(101) monoclinic C$_{6}$H$_{15}$NO$_{8}$ surface (No. 4), top layer H, then 2 H (out of C$_{2}$H$_{3}$O$_{5}$), CH, CH (out of CH$_{2}$), N, H (out of 3 H), HO, H, O, 2 H (out of 3 H), 2 H, H (out of CH$_{2}$), O, C$_{2}$HO$_{5}$ (out of C$_{2}$H$_{3}$O$_{5}$) and C$_{4}$H$_{2}$
functional: r2SCAN+rVV10
surface energy γ: 0.36 J m-2

gamma-tantalum oxynitride, interstitial H atom ($\mathrm{H_{i}}$), at the chemical potential limit most favorable to the defect
functional: r2SCAN with HSE06 band edges
formation energy for E$_{F}$ in the middle of the band gap: 0.39 eV

(010) orthorhombic BaZn(CN$_{2}$)$_{2}$ surface (No. 61), top layer ZnN$_{2}$, then C
functional: r2SCAN
calculated electronic band gap of the surface: 3.64 eV

(100) xenotime holmium phosphate surface, top layer O, then HoPO$_{2}$, from the bulk band edges
functional: r2SCAN
remark: 4f levels left out
electron affinity (EA): 1.16 eV

(001) chalcopyrite MgGeSb$_{2}$ surface, top layer half a plane of Sb, then MgGe, from the bulk band edges
functional: r2SCAN+rVV10
electron affinity (EA): 4.13 eV

alpha-silver aluminate, C replacing O ($\mathrm{C_{O}}$), atomic chemical potentials pinned by the products of host decomposition
functional: r2SCAN with HSE06 band edges
formation energy for E$_{F}$ in the middle of the band gap: 9.60 eV

cubic calcium fluoride (CaF$_{2}$) (No. 225), vacancy-assisted diffusion of substitutional Si on Ca sites, fluorite-type, neutral charge state
functional: HSE06
3D migration barrier: 1.51 eV

orthorhombic nickel monoboride (NiB) (No. 63), Cu in dilute solid solution
functional: r2SCAN
remark: it replaces Ni
enthalpy of solution at saturation: 0.84 eV
volume change of the host lattice: 1.6 Å³ per solute atom

hexagonal lead iodide (PbI$_{2}$) (No. 186)
functional: r2SCAN+rVV10
exfoliation energy: 11.4 meV Å⁻²
exfoliation energy: 68 meV/atom
ionization potential of the 2D sheet: 6.62 eV

yavapaiite-type BaGe(PO4)2 (C2/m), K on Ba's site, in the growth that favours it most
functional: r2SCAN with HSE06 band edges
remark: further charges may be stable
formation energy for E$_{F}$ in the middle of the band gap: -0.69 eV

α-lithium hexafluoroaluminate, interstitial H atom ($\mathrm{H_{i}}$), at the chemical potential limit most favorable to the defect
functional: r2SCAN with HSE06 band edges
formation energy for E$_{F}$ in the middle of the band gap: 1.78 eV

orthorhombic potassium gold sulfide KAuS$_{5}$ (No. 72), P replacing S ($\mathrm{P_{S}}$), Wyckoff site 16k, x = 0.21, y = 0.18, z = 0.11
functional: r2SCAN with HSE06 band edges
E(+/0) - E$_{VBM}$: 0.83 eV
E$_{CBM}$ - E(+/0): 1.79 eV
E(0/−) - E$_{VBM}$: 1.56 eV
E$_{CBM}$ - E(0/−): 1.06 eV

CuPt-ordered In2AsP (R3m), As vacancy
functional: r2SCAN+rVV10 with HSE06 band edges
no. of unpaired electrons for defect charge +1: 0.00
no. of unpaired electrons for defect charge 0: 1
no. of unpaired electrons for defect charge -1: 0.00

C18H12N2O4Zn (P-1)
functional: r2SCAN+rVV10
exfoliation energy: 13.5 meV Å⁻²
exfoliation energy: 21 meV/atom
ionization potential of the 2D sheet: 5.76 eV
depth of the monolayer conduction band minimum below the vacuum level: 3.17 eV

monoclinic barium palladium sulfide BaPd$_{2}$S$_{4}$ (No. 11), N replacing S ($\mathrm{N_{S}}$), Wyck. 2e, frac. coords 0.03 0.25 0.79, defect's lowest-energy growth limit
functional: r2SCAN with HSE06 band edges
formation energy for E$_{F}$ in the middle of the band gap: 3.02 eV

CuAlSSe (I-42d), random alloy
functional: r2SCAN
mean nearest-neighbor Cu–S bond distance: 2.30 Å
mean nearest-neighbor Cu–Se bond distance: 2.43 Å
mean nearest-neighbor Al–S bond distance: 2.28 Å
mean nearest-neighbor Al–Se bond distance: 2.39 Å

triclinic gallium selenide GaSe$_{2}$ (No. 1), I replacing Se ($\mathrm{I_{Se}}$), site 1a: 0.4 0.49 0.43
functional: r2SCAN+rVV10 with HSE06 band edges
no. of unpaired electrons for defect charge +1: 0.00
no. of unpaired electrons for defect charge 0: 1
no. of unpaired electrons for defect charge -1: 0.00

wurtzite cadmium sulfide (No. 186), Dy replacing Cd ($\mathrm{Dy_{Cd}}$), at the chemical potential limit most favorable to the defect
functional: r2SCAN+rVV10 with HSE06 band edges
remark: further charges may be stable
E$_{f}$(q = +1, E$_{F}$ = E$_{VBM}$): -0.81 eV
E$_{f}$(q = 0, E$_{F}$ = E$_{VBM}$): 1.39 eV

Sr$_{3}$V$_{1.25}$Ti$_{0.75}$O$_{7}$ (No. 139), configurationally random alloy
functional: r2SCAN+U
cell volume per atom: 12.7 Å^3/atom

wurtzite gallium nitride, O–F defect pair ($\mathrm{O_{N}}$–$\mathrm{F_{i}}$)
functional: r2SCAN
remark: O_N–F_i(+2) can rearrange into a lower defect; F_i can rearrange into a lower defect
pair binding energy (energy cost of separating the pair) for $\mathrm{O_{N}}^{+}$ + $\mathrm{F_{i}}^{+}$ -> ($\mathrm{O_{N}}$-$\mathrm{F_{i}}$)$^{2+}$: -0.25 eV

CoSnTa (No. 140), configurationally random alloy
functional: r2SCAN
E$_{form}$: 0.03 eV/atom

beta-silicon nitride (No. 176), Ge–H defect pair ($\mathrm{Ge_{Si}}$–$\mathrm{H_{i}}$)
functional: r2SCAN
remark: some electrons of Ge_Si–H_i(-3) may be the host's own
E(−/3−) - E$_{VBM}$: 4.82 eV

β-gallium oxide, N–Zn defect pair ($\mathrm{N_{O}}$–$\mathrm{Zn_{Ga}}$)
functional: HSE06
remark: N_O–Zn_Ga(+6) is lower with its parts further apart; N_O–Zn_Ga(+6) may not be converged
magnetic moment (q = +6): 0 Bohr magnetons

FeTi2(PO4)3 (R-3c)
functional: r2SCAN
E$_{form}$: -2.59 eV/atom

hexagonal Al$_{3}$BC$_{3}$ (No. 185), Si replacing B ($\mathrm{Si_{B}}$), on the 4b lattice site, (x, y, z) = (1/3, 2/3, 0.26)
functional: r2SCAN with HSE06 band edges
remark: further charges may be stable
E(+/−) - E$_{VBM}$: 1.15 eV
E$_{CBM}$ - E(+/−): 1.43 eV
E(−/2−) - E$_{VBM}$: 2.22 eV
E$_{CBM}$ - E(−/2−): 0.35 eV
E(2−/3−) - E$_{VBM}$: 2.26 eV
E$_{CBM}$ - E(2−/3−): 0.31 eV

(11$\bar{2}$0) rhombohedral strontium zinc platinum oxide Sr$_{3}$ZnPtO$_{6}$ surface (No. 167), top layer 2 Sr, then 2 O, from the bulk band edges
functional: r2SCAN
electron affinity (EA): 0.02 eV

(10$\bar{1}$0) trigonal Rb$_{3}$Sb$_{2}$Br$_{9}$ surface (No. 164), top layer half a plane of RbBr, then 2 Br
functional: r2SCAN+rVV10
scalar surface stress ½ Tr f (positive if tensile): 0.0 N/m

MgCdTeSe (R3m), Li on Mg's site, in the growth that favours it most
functional: r2SCAN+rVV10 with HSE06 band edges
E$_{f}$(q = 0, E$_{F}$ = E$_{VBM}$): 0.55 eV
E$_{f}$(q = -1, E$_{F}$ = E$_{VBM}$): 0.66 eV

triclinic Rb$_{3}$GePSe$_{7}$ (No. 2), Ge vacancy ($\mathrm{V_{Ge}}$)
functional: r2SCAN+rVV10 with HSE06 band edges
remark: further charges may be stable
emission bandwidth at 300 K for hole capture by a center of charge -2: 0.35 eV

cubic indium oxide (In$_{2}$O$_{3}$) (No. 206), diffusion of interstitial As, bixbyite, 5+ charge state
functional: r2SCAN
remark: r2SCAN's barrier changed by -0.31 eV from the smaller supercell to the larger, so it may not be converged in the cell's size; In r2SCAN a form with the displaced host atom further from the guest, or the host further rearranged, lies up to 0.2 eV below the lowest compact form
3D migration barrier: 1.33 eV

hexagonal lanthanum oxide (No. 164), N–vacancy defect pair ($\mathrm{N_{O}}$–$\mathrm{V_{O}}$)
functional: HSE06
remark: N_O–v_O(+7) has rearranged away from the named sites; N_O–v_O(+7) may not be converged; N_O–v_O(+6) has rearranged away from the named sites; N_O–v_O(+6) may not be converged; a level of N_O–v_O may be missing
E(7+/6+) - E$_{VBM}$: 0.79 eV
E$_{CBM}$ - E(7+/6+): 4.52 eV

orthorhombic ZrGeTe$_{4}$ (No. 36), hole trapped by its own lattice distortion
functional: r2SCAN+rVV10
remark: no self-trapped carrier was found
self-trapping energy: 0.00 eV